First-principles data

Task: estimate the a mean-field microkinetic model on r²SCAN+rVV10//rev-vdW-DF2 (worse than guessing on published processes) result for thermal ALD of Rh on Rh(211) from Rh(CH2CHCHCH2)Cp, then HCOOH (doses: 10 Pa for 2 s then 100 Pa for 10 s, with 5 s purges) (remark: this model missed its lab check; every site acts as a step edge in the model; the precursor already loosens a ligand as it lands; the model has no sink for the precursor's carbon, so any that stays limits growth; the slab's lower magnetic state isn't used; no growth of Rh, with solid C favoured; that may be false, as this functional puts deposition too far uphill).
Answer: net areal density of Rh atoms added per cycle at 100 °C 0.00 atoms/nm², net areal density of Rh atoms added per cycle at 200 °C 0.00 atoms/nm² and net areal density of Rh atoms added per cycle at 300 °C 0.00 atoms/nm²